1. NiAl2S4 in P4122: r2SCAN distance to the next valence band of its spin 0.00 eV
2. BiGa2RuO8 in Cmmm: r2SCAN distance to the next valence band of its spin 0.12 eV
3. MoO₂V in Pc, No. 7: r²SCAN+U distance to the next valence band of its spin 0.17 eV
4. GaO₆OsSr₂ in Fm3̄m, No. 225: r2SCAN distance to the next valence band of its spin 0.44 eV
5. KGdGeSe4 in P21: r²SCAN+rVV10 distance to the next valence band of its spin 0.07 eV
6. Br₆MnPbTl₂ in R3̄, No. 148: r²SCAN+U+rVV10 distance to the next valence band of its spin 0.14 eV
7. LiCrP2O7 in C2: r²SCAN+U distance to the next valence band of its spin 0.00 eV
8. Fr2RbPuCl6 in Fm-3m: r²SCAN+rVV10 distance to the next valence band of its spin 0.25 eV, distance to the valence top of the other spin 2.82 eV
9. CuF₆HgSr in C2, No. 5: r2SCAN distance to the next valence band of its spin 0.01 eV, distance to the valence top of the other spin 0.76 eV
10. MgV4O10 in Amm2: r²SCAN+U distance to the next valence band of its spin 0.14 eV
11. ilmenite-type sodium manganese trichloride: r²SCAN+U distance to the next valence band of its spin 0.00 eV
12. Na3Ac2PuSe6 in C2/m: r²SCAN+rVV10 distance to the next valence band of its spin 0.11 eV, distance to the valence top of the other spin 1.02 eV